Calculated properties

Formula; Space group; Case; Theory; Remark; Result
monoclinic Ni5Pt3Ge3Si5; Cm, #8; at 6 GPa; DFT-r2SCAN; -; volume 13 A^3/atom
orthorhombic TiGe2 (titanium germanide); Pnma, #62; fixed WGe2 cell; DFT-r2SCAN; doubtful: a control may not isolate what it is meant to, or may not be quite as described; "reflectivity at 589 nm 54.53 %; refractive index at a wavelength of 589 nm 3.867; k (589 nm) 3.215; refractive index at a wavelength of 193 nm 1.454; k (193 nm) 2.979"
orthorhombic intermetallic Co5Fe; Cmmm, #65; -; PBEsol+SOC; -; magnetic moment 1.8 μB/atom
rhombohedral intermetallic Co2Pt2Ni3; R-3m, #166; -; PET-OMat-S (machine-learned potential); -; "VRH shear modulus G 96.61 GPa; Hill Young's modulus E_H 251.1 GPa; elastic constant C11 373.0 GPa; elastic constant C12 151.6 GPa; elastic constant C13 117.2 GPa; elastic constant C33 363.2 GPa"
tetragonal intermetallic CrCu3; I4/mmm, #139; -; PET-OMat-S (machine-learned potential); -; volume 13 A^3/atom
orthorhombic intermetallic FePdNi; Imm2, #44; -; rMS-RPBEl; doubtful: it includes the strain energy of another functional's geometry; relative total energy (Amm2 phase taken as zero) 3.53 meV per atom
HfGe2Si3N8; Pm; -; MACE-MPA-0 (machine-learned potential); -; lowest q = 0 optical phonon frequency ν_opt (minus sign if imaginary) 84.20 cm⁻¹
orthorhombic intermetallic W2Nb3Ni; Pmmm, #47; -; DFT-PBEsol; -; enthalpy of formation 0.3 eV atom⁻¹